Simulation summary

| Crystal | System | Functional | Remark | Result |
|---|---|---|---|---|
| aqueous-phase Si–H bond breaking induced by the NH2O⁻ ion in the Si native-oxide model cluster Si(OSiH3)(SiH3)2–H | 3 additional explicit water molecules, 1 M etchant, associative mechanism | ωB97M-V/SMD//B3LYP-D4 | this method missed its lab check; the change with temperature is unreliable | overall free-energy barrier ΔG‡ (80 °C, largest climb from the reactants or any earlier minimum) 73.6 kJ/mol; log10 of the pseudo-first-order Eyring rate constant per bond in s⁻¹ at 80 °C and 1 mol/L etchant 2.0 |
| the aqueous cleavage of the Si-Si bond of Si(SiH3)3-SiH3 (a cluster model of silicon) by OH⁻ | 3 further explicit waters, etchant at 1 mol/L, associative path | ωB97M-V/SMD//B3LYP-D4 | this method missed its lab check; the change with temperature is unreliable | overall free-energy barrier ΔG‡ (80 °C, largest climb from the reactants or any earlier minimum) 67.3 kJ/mol; log10 of the pseudo-first-order Eyring rate constant per bond in s⁻¹ at 80 °C and 1 mol/L etchant 2.9 |
| OH⁻-induced splitting of Ge(OGeH3)(OH)2-OGeH3 (GeO2 model cluster) at its Ge–O bond under aqueous conditions | 3 additional explicit water molecules, 1 M etchant, associative mechanism | ωB97M-V/SMD//B3LYP-D4 | this method missed its lab check; the change with temperature is unreliable | overall free-energy barrier ΔG‡ (80 °C, largest climb from the reactants or any earlier minimum) 41.8 kJ/mol; log10 of the pseudo-first-order Eyring rate constant per bond in s⁻¹ at 80 °C and 1 mol/L etchant 6.7 |
| the aqueous cleavage of the Ti-O bond of Ti(OH)3-OTi(OH)3 (a cluster model of TiO2) by two HF | 3 further explicit waters, etchant at 1 mol/L, its parts already together, a path on which the metal first binds the new group | ωB97M-V/SMD//B3LYP-D4 | this method missed its lab check; the change with temperature is unreliable; the metal has fewer neighbors than in many solids, so may react far more easily than its film; the metal may hold too few waters; ωB97M-V's barriers on metals are below measured ones; forms with a further bridge, which can be much lower, were left out | overall free-energy barrier ΔG‡ (80 °C, largest climb from the reactants or any earlier minimum) 47.9 kJ/mol; log10 of the reaction rate per bond in 1/s from the Eyring equation at 80 °C with the preassociated etchant complex at 1 M 5.8 |